When tetragonal BaNiC2 (space group P4/nmm) is calculated with r2SCAN, the density is 4.35 g/cm³ and the cohesive energy is 5.61 eV/atom.

When Y2Mg3Zn3 (space group R3m) is calculated with r2SCAN, the density is 4.49 g/cm³, the energy above competing phases is 13 meV/atom, the cohesive energy is 2.51 eV/atom and the states at Fermi level is 0.35 per eV per atom.

We ran r2SCAN+U on rhombohedral MnBO3 (space group R-3) and found that its density is 4.12 g/cm³ and its energy above competing phases is 14 meV/atom.

When CoNiB2 (space group Pmmn) is calculated with r2SCAN, the density is 7.44 g/cm³, the energy above competing phases is 19 meV/atom, the cohesive energy is 5.69 eV/atom and the states at Fermi level is 0.47 per eV per atom.

We ran r2SCAN on tetragonal TiNb4 (space group I4/m) and found that its density is 7.81 g/cm³, its energy above competing phases is 21 meV/atom, its cohesive energy is 6.06 eV/atom and its states at Fermi level is 1.52 per eV per atom.

In the lab, PbAl2O4 (P21) shows a density of 5640 kg/m³, or 5.64 g/cm³. We ran r2SCAN+rVV10 on PbAl2O4 (space group Ama2) and found that its density is 5.50 g/cm³, its energy above competing phases is 28 meV/atom and its cohesive energy is 5.88 eV/atom.

When tetragonal Ba4Cu3MnO8 (space group P42/mmc) is calculated with r2SCAN+U, the density is 6.20 g/cm³ and the energy above competing phases is 48 meV/atom.

As measured, Bi2O3 (P21/c) has a cohesive energy of 1735.6 kJ/mol (298.15 K, enthalpy of atomisation at 298 K). As measured, Bi2O3 (monoclinic, P21/c) has a density of 9.04 g/cm³. When Bi2O3 (space group C2/c) is calculated with r2SCAN+rVV10, the density is 8.96 g/cm³, the energy above competing phases is 24 meV/atom and the cohesive energy is 4.05 eV/atom.

Measurements on Tm2S3 (novel type) find a density of 6.06 g/cm³ (after shock compression). When corundum-type Tm2S3 is calculated with r2SCAN, the density is 5.97 g/cm³ and the energy above competing phases is 13 meV/atom.

When triclinic LiOsIF5 (space group P-1) is calculated with r2SCAN, the density is 4.72 g/cm³ and the cohesive energy is 3.93 eV/atom.

We ran r2SCAN on orthorhombic La12Ru2Cu2Ag3 (space group Immm) and found that its density is 6.86 g/cm³, its energy above competing phases is 51 meV/atom, its cohesive energy is 4.20 eV/atom and its states at Fermi level is 0.78 per eV per atom.

We ran PBE on CoBeB (space group Pnma) and found that its density is 5.27 g/cm³, its energy above competing phases is 110 meV/atom, its cohesive energy is 5.18 eV/atom and its states at Fermi level is 0.20 per eV per atom.

We ran r2SCAN+U on cubic Rb2HgCoF6 (space group Fm-3m) and found that its density is 5.60 g/cm³.

When orthorhombic KCuO2 (space group Cmcm) is calculated with r2SCAN, the density is 3.24 g/cm³, the energy above competing phases is -82 meV/atom and the cohesive energy is 3.77 eV/atom.

When ThTe2 (space group P-3m1) is calculated with r2SCAN+rVV10, the density is 6.74 g/cm³, the energy above competing phases is 79 meV/atom and the cohesive energy is 5.16 eV/atom.

We ran r2SCAN+U on CuFeVO5 (space group C2/c) and found that its density is 4.43 g/cm³ and its energy above competing phases is 29 meV/atom.

Experiment gives BiSeI (Pnma) a density of 7.16 g/cm³ (298 K, X-ray). When orthorhombic BiSeI (space group Pnma) is calculated with rev-vdW-DF2, the density is 6.97 g/cm³ and the energy above competing phases is -11 meV/atom.

We ran r2SCAN+rVV10 on monoclinic B2SeS2 (space group P21/m) and found that its density is 2.50 g/cm³, its energy above competing phases is 41 meV/atom and its cohesive energy is 4.64 eV/atom.

When triclinic Al3BO6 (space group P1) is calculated with r2SCAN, the density is 3.70 g/cm³ and the cohesive energy is 6.46 eV/atom.

When trigonal Y2GeIBr (space group P3m1) is calculated with PBE, the density is 4.45 g/cm³, the energy above competing phases is 3 meV/atom and the cohesive energy is 4.34 eV/atom.

We ran r2SCAN on Ti6OsSi (space group Pm-3) and found that its density is 6.68 g/cm³, its cohesive energy is 5.51 eV/atom and its states at Fermi level is 0.67 per eV per atom.

Measurements on Na2TiO3 (phase not stated) find a density of 3.19 g/cm³. We ran r2SCAN on orthorhombic Na2TiO3 (space group Fddd) and found that its density is 3.66 g/cm³, its energy above competing phases is 19 meV/atom and its cohesive energy is 5.20 eV/atom.

We ran r2SCAN on tetragonal LaCu2Pd4O8 (space group I4/mmm) and found that its density is 6.19 g/cm³, its energy above competing phases is 71 meV/atom, its cohesive energy is 4.52 eV/atom and its states at Fermi level is 0.56 per eV per atom.

We ran r2SCAN+rVV10 on trigonal Y2Mg3PdSb4 (space group P-3m1) and found that its density is 5.14 g/cm³, its energy above competing phases is 82 meV/atom and its cohesive energy is 3.80 eV/atom.